H/Si(100)-(2×1) (1 H per dimer atom) vs a-SiO2 (OH density 4.1 nm⁻²), initial uptake of HfI4 with no inhibitor, under 10 Pa of precursor
functional: transition-state theory on optB88-vdW//r2SCAN+rVV10 (no better than guessing on published processes)
remark: r2SCAN+rVV10 missed its lab check on sticking probabilities; first steps on ideal surfaces, not a film's selectivity; one patch of a glass that a learned potential made; the limits are for a further step that takes 1 s or no time; the reference surface relaxed to a lower form; the slab has a lower form; this approach missed its lab check on selectivity
lower limit of log10 of the uptake rate on H-terminated Si over that on SiO2 (150 °C): -18.8
lower limit of log10 of the uptake rate on H-terminated Si over that on SiO2 (250 °C): -16.3
lower limit of log10 of the uptake rate on H-terminated Si over that on SiO2 (350 °C): -14.5
upper limit of log10 of the uptake rate on H-terminated Si over that on SiO2 (150 °C): -10.9
upper limit of log10 of the uptake rate on H-terminated Si over that on SiO2 (250 °C): -9.9
upper limit of log10 of the uptake rate on H-terminated Si over that on SiO2 (350 °C): -9.1

AlN(10-10) with every surface Al capped by one NH2 and every surface N by one H, reaction NH2* + aniline → NHPh* + NH3 (surface group's replacement), simulation cell of area 0.93 nm²
functional: HSE06-D3(BJ)//r2SCAN+rVV10
remark: not checked against measurements; a lower path may exist
activation barrier (from the adsorbed state): 1.57 eV
transition-state energy (relative to the separated reactants): 0.87 eV
reverse barrier (from the adsorbed products): 0.07 eV